* Fe₂CoNi₄ (space group Imm2): hybrid DFT (HSE06) (remark: doubtful: it includes the strain energy of another functional's geometry) formation enthalpy -0.09 eV per atom
* C3H3BrN2S3 (space group P21/m): rVV10 hole effective mass m_h* harmonically averaged over directions 2.378 m_e
* Mn₃Pd₄In (space group I4/mmm), at 4 GPa: DFT (r2SCAN) (remark: not the ground state) electronic DOS in a window of about ±0.2 eV centered on the Fermi energy 0.322 states/eV per atom, spin polarisation in the vicinity of the Fermi level -5.69 %, maximum spin magnetic moment on a single atom 4.176 Bohr magnetons
* Pb₅Mg₂Se₂Te₅ (space group R3m): SevenNet-0 (machine-learned potential) mean atomic volume 31.1 Å³ per atom
* MgZn₂Cl₆ (space group C2/m), -0.75% biaxial strain in the (001) plane: r2SCAN+rVV10 length of lattice vector a 15.38 Å, length of lattice vector b 3.538 Å, c lattice constant 7.184 Å, density 3.208 g cm⁻³, avg. NN distance r_NN 2.459 Å, minimum distance from Zn to its nearest neighbors 2.454 Å
* BaMg₂AsBi (space group P3m1), Cm order with 50% unlike pairs: HSE12 computed band gap 1.32 eV
* ordered Hg₀.₆Zn₀.₄Se (space group Cm): hybrid DFT (HSE06) mean atomic volume 26.8 Å³ per atom
* BaAgAlF₆ (space group P312), at 1.5 GPa: PET-MAD-S 1.6 (machine-learned potential) mean atomic volume 15.8 Å³ per atom
* C6H18SSi2 (space group C2/c): r2SCAN+D3(BJ) average electron effective mass 0.54 m_e
* Fe₄As₃PSe₄ (space group P1̄), P-1 order with 40% unlike pairs: DFT-PBEsol energy per atom referenced to the P1-ordered phase with 50% unlike pairs -1.027 meV/atom
* Ba₄BiTe₂Br (space group I4/mmm): hybrid DFT (HSE06) bulk modulus K 26 GPa
* Ta₂CrPd₉ (space group P4/mmm): SevenNet-l3i5 (machine-learned potential) shear modulus (VRH average) 58.76 GPa, Young's modulus E in the Hill approximation 157.5 GPa, elastic stiffness coefficient c11 228.0 GPa, elastic stiffness coefficient c12 130.6 GPa, elastic stiffness coefficient c13 133.4 GPa, elastic stiffness coefficient c33 228.2 GPa
* RuPt4NiGe4 (space group Amm2): DFT (r2SCAN) length of lattice vector a 7.411 Å, length of lattice vector b 3.390 Å, c lattice constant 12.29 Å, density 13.24 g cm⁻³, avg. NN distance r_NN 2.504 Å
* Sb₄TeSe₃I₄ (space group P3m1): rVV10 hole effective mass m_h* harmonically averaged over directions 0.422 m_e, shear modulus (VRH average) 12.54 GPa, Young's modulus E in the Hill approximation 32.29 GPa, elastic stiffness coefficient c11 54.40 GPa, elastic stiffness coefficient c12 18.63 GPa
* SnSi₆C₇ (space group Imm2): hybrid DFT (HSE06) computed band gap 1.67 eV
* CaMgSc₈Cd₂Zn₄ (space group P2/m): MACE-MPA-0 (machine-learned potential) formation enthalpy -0.17 eV per atom
* CS2 (space group Pnma), at 2 GPa: HSE06+D3 computed band gap 3.50 eV
* PdPtSe4 (space group Pca21): DFT (r2SCAN) mean atomic volume 20.0 Å³ per atom
* WOs₂Ga (space group P4/mmm): DFT-PBEsol mean atomic volume 14.2 Å³ per atom
* GdIn₄ (space group P2₁/m): MACE-MPA-0 (machine-learned potential) (remark: without LO-TO splitting) top zone-centre optical mode 125 1/cm
* Mg₂SnZnO₄ (space group P2/m): TM (remark: doubtful) average electron effective mass 0.65 m_e
* Ga₇AlTeSe₇ (space group P3m1), +1% uniaxial strain along [1-100]: DFT (r2SCAN) computed band gap 1.02 eV
* Hf₄SiC₃ (space group P6₃/mmc): DFT-PBEsol formation enthalpy -0.95 eV per atom
* VRuCoSi₃ (space group Pmm2): r2SCAN+rVV10 mean atomic volume 13.9 Å³ per atom